{"compound": "OsSbTe", "space_group": "P21/c", "method": "r2SCAN", "calculated band gap [eV]": 1.0}
{"compound": "Bi4Ta2O11", "space_group": "P-1", "method": "HSE06", "calculated band gap [eV]": 4.1}